First-principles data

Q: What does r2SCAN+rVV10 give for Ca3RhBi3 (space group P21/m)?
A: The D_calc is 6.79 g/cm³, the energy above the convex hull of competing phases is 62 meV per atom, the E_coh per atom is 3.65 eV/atom and the electronic density of states at the Fermi level N(E_F) is 0.39 per eV per atom.

Q: What does r2SCAN give for Co7Pt (space group Fmm2)?
A: The D_calc is 11.09 g/cm³, the energy above the convex hull of competing phases is 47 meV per atom, the E_coh per atom is 4.86 eV/atom and the electronic density of states at the Fermi level N(E_F) is 0.78 per eV per atom.

Task: estimate the r2SCAN result for NiGe3 (space group P-3m1) (no spin).
Answer: D_calc 6.59 g/cm³, E_coh per atom 4.15 eV/atom and electronic density of states at the Fermi level N(E_F) 0.248 per eV per atom

Task: estimate the r2SCAN+U result for Be4NiO5 (space group Pmn21).
Answer: D_calc 3.94 g/cm³ and energy above the convex hull of competing phases 30 meV per atom

Task: estimate the r2SCAN+rVV10 result for Ru2Si2O9 (space group P1).
Answer: D_calc 4.28 g/cm³ and E_coh per atom 5.64 eV/atom

Q: What does r2SCAN give for InNb3O6 (space group P6322)?
A: The D_calc is 6.55 g/cm³, the energy above the convex hull of competing phases is 119 meV per atom and the E_coh per atom is 6.27 eV/atom.

Q: What does r2SCAN give for VSi3C3H2S2 (space group P3m1)?
A: The D_calc is 2.83 g/cm³, the E_coh per atom is 5.17 eV/atom and the electronic density of states at the Fermi level N(E_F) is 0.104 per eV per atom.

Q: What does r2SCAN+rVV10 give for K3LaBi2Se6 (space group C2/m)?
A: The D_calc is 5.19 g/cm³, the energy above the convex hull of competing phases is 0 meV per atom and the E_coh per atom is 3.68 eV/atom.

Task: estimate the r2SCAN result for Y2Co5Cu2 (space group R-3m).
Answer: D_calc 7.62 g/cm³, E_coh per atom 4.51 eV/atom and electronic density of states at the Fermi level N(E_F) 0.601 per eV per atom

Task: estimate the r2SCAN+U result for Cu2VO3 (space group C2/m).
Answer: D_calc 5.61 g/cm³, energy above the convex hull of competing phases 39 meV per atom and electronic density of states at the Fermi level N(E_F) 0.23 per eV per atom

Task: estimate the r2SCAN result for Sr6CoRuSi (space group P21/m).
Answer: D_calc 3.23 g/cm³, E_coh per atom 3.09 eV/atom and electronic density of states at the Fermi level N(E_F) 0.57 per eV per atom

Task: estimate the r2SCAN+rVV10 result for Th2HfZr3Se6S6 (space group P1).
Answer: D_calc 5.78 g/cm³, energy above the convex hull of competing phases 89 meV per atom and E_coh per atom 5.77 eV/atom

Q: What does r2SCAN give for Be4Si2BPN8 (space group P1)?
A: The D_calc is 3.28 g/cm³, the energy above the convex hull of competing phases is 44 meV per atom and the E_coh per atom is 5.79 eV/atom.

Task: estimate the r2SCAN result for NaCaY2Mn2Zr2O12 (space group P1).
Answer: D_calc 5.13 g/cm³, E_coh per atom 6.29 eV/atom and electronic density of states at the Fermi level N(E_F) 0.063 per eV per atom

Q: What does r2SCAN give for YAsS (space group Pnma)?
A: The D_calc is 5.13 g/cm³ and the E_coh per atom is 5.01 eV/atom.

Task: estimate the r2SCAN result for BaLa2MoO6 (space group P21).
Answer: D_calc 6.52 g/cm³, energy above the convex hull of competing phases 113 meV per atom and E_coh per atom 6.31 eV/atom

Task: estimate the r2SCAN+rVV10 result for Rb4CaCr3Cl12 (space group R-3).
Answer: D_calc 3.09 g/cm³, energy above the convex hull of competing phases 11 meV per atom and E_coh per atom 3.67 eV/atom

Task: estimate the r2SCAN result for YScZrO5 (space group P-1).
Answer: D_calc 5.00 g/cm³, energy above the convex hull of competing phases 28 meV per atom and E_coh per atom 7.32 eV/atom

As measured, NdS2 (phase not stated) has a density of 5.32 g/cm³ (pycnometry).
Q: What does r2SCAN+rVV10 give for NdS2 (space group P21/c)?
A: The D_calc is 5.27 g/cm³ and the energy above the convex hull of competing phases is -5 meV per atom.

Task: estimate the r2SCAN result for NiTi2NbN5 (space group C2/m).
Answer: D_calc 6.03 g/cm³, energy above the convex hull of competing phases 101 meV per atom, E_coh per atom 6.04 eV/atom and electronic density of states at the Fermi level N(E_F) 0.20 per eV per atom

Task: estimate the r2SCAN+rVV10 result for Ge2TeS6 (space group C2).
Answer: D_calc 3.44 g/cm³, energy above the convex hull of competing phases 29 meV per atom and E_coh per atom 3.47 eV/atom

Task: estimate the r2SCAN+rVV10 result for La2Mo2Te5 (space group C2/m).
Answer: D_calc 6.84 g/cm³, energy above the convex hull of competing phases 35 meV per atom, E_coh per atom 4.79 eV/atom and electronic density of states at the Fermi level N(E_F) 0.07 per eV per atom

Task: estimate the r2SCAN+rVV10 result for NbCo3P2 (space group I4/mmm).
Answer: D_calc 7.71 g/cm³, energy above the convex hull of competing phases 140 meV per atom, E_coh per atom 5.37 eV/atom and electronic density of states at the Fermi level N(E_F) 0.50 per eV per atom

Task: estimate the r2SCAN+rVV10 result for Sr2MoO5 (space group P212121).
Answer: D_calc 4.90 g/cm³, energy above the convex hull of competing phases -1 meV per atom and E_coh per atom 5.90 eV/atom

Q: What does r2SCAN+rVV10 give for Sn3GeTe4 (space group Cm)?
A: The D_calc is 6.33 g/cm³ and the energy above the convex hull of competing phases is 15 meV per atom.

Task: estimate the r2SCAN result for NiSi9 (space group P-3m1).
Answer: D_calc 2.92 g/cm³, energy above the convex hull of competing phases 80 meV per atom, E_coh per atom 4.69 eV/atom and electronic density of states at the Fermi level N(E_F) 0.19 per eV per atom

Q: What does r2SCAN give for Sr2ZnSeO6 (space group R-3)?
A: The D_calc is 5.95 g/cm³, the energy above the convex hull of competing phases is 48 meV per atom and the E_coh per atom is 4.46 eV/atom.

Q: What does r2SCAN give for Sr2ZnGeS5 (space group Pbca)?
A: The D_calc is 3.71 g/cm³, the energy above the convex hull of competing phases is 22 meV per atom and the E_coh per atom is 4.10 eV/atom.

Q: What does r2SCAN+rVV10 give for KGa3Te8Cl12 (space group R32)?
A: The D_calc is 3.65 g/cm³, the energy above the convex hull of competing phases is 10 meV per atom and the E_coh per atom is 2.90 eV/atom.

Task: estimate the r2SCAN result for Ti2C (space group Pn-3m).
Answer: D_calc 3.79 g/cm³, energy above the convex hull of competing phases 905 meV per atom, E_coh per atom 5.51 eV/atom and electronic density of states at the Fermi level N(E_F) 0.93 per eV per atom

Task: estimate the r2SCAN+rVV10 result for Rb2PdCr2Te4 (space group Fddd).
Answer: D_calc 5.06 g/cm³, energy above the convex hull of competing phases 69 meV per atom and E_coh per atom 3.28 eV/atom

Task: estimate the r2SCAN result for MnGeO4 (space group Pmn21).
Answer: D_calc 5.73 g/cm³ and E_coh per atom 4.99 eV/atom